DFT results

formula; symmetry; case; method; remark; principal ²⁹Si hyperfine value (smallest in size) [MHz]; principal ²⁹Si hyperfine value (middle in size) [MHz]; principal ²⁹Si hyperfine value (largest in size) [MHz]
diamond cubic Si; Fd-3m; Ge on Si's site next to interstitial Si, charge -1, spin 1/2, about Cs symmetry, nucleus: Si with 4 Si at 2.33 to 2.35 Å, 3.99 Å from the atom with the most spin, mean of 2 alike; HSE06 hybrid DFT; "probably depends on the cell's size; sensitive to the k-mesh; the isotropic part lacks core polarization"; -35.7; -36.0; -37.0